brownmillerite dicalcium ferrite | HSE06 hybrid DFT | computed minimum vertical gap between the valence and conduction bands 3.37 eV